Calculated properties

Compound, Symmetry, System, Method, Remark, Surface energy [J m-2]
Ba2GaSnAs, P21/m, "(010) surface, 4.6 Å film", hybrid DFT (HSE06), doubtful: it includes the strain energy of another functional's geometry, 0.55
hexagonal Mg3Y3CuZn2 (10-10), P-62m, film thickness 19.2 Å, PET-OMat-S (machine-learned potential), -, 1.08
monoclinic Sr5Ga2 (001), C2/c, film thickness 8.1 Å, DFT-PBEsol, -, 0.57
Fe5Pt2Pd2Ni, P4mm, "(110) surface, 7.5 Å film", SevenNet-0 (machine-learned potential), -, 1.43
hexagonal BaCaAs2 (11-20), P-6m2, film thickness 7.1 Å, DFT (LDA), doubtful: it includes the strain energy of another functional's geometry, 0.81
ZrCoGa2, Cmcm, "(010) surface, 9.4 Å film", MACE-MPA-0 (machine-learned potential), -, 1.70
orthorhombic SrAu2SiSe4 (100), I222, film thickness 16.4 Å, r2SCAN+D4, -, 0.56
La3Au4Sn2, C2/m, "(010) surface, 7.0 Å film", r2SCAN+SOC, doubtful: it includes the strain energy of another functional's geometry, 1.15
orthorhombic Cu3AsSe4 (110), Pmn21, film thickness 10.1 Å, SevenNet-0 (machine-learned potential), -, 0.21
hexagonal Ag3InGa3 (0001), P63/mmc, film thickness 9.5 Å, DFT (r2SCAN), -, 0.50
monoclinic Pd2Au (001), C2/c, film thickness 11.6 Å, DFT (r2SCAN), -, 1.24
Ca6Pt5Au, Immm, "(001) surface, 7.3 Å film", DFT (r2SCAN), -, 0.92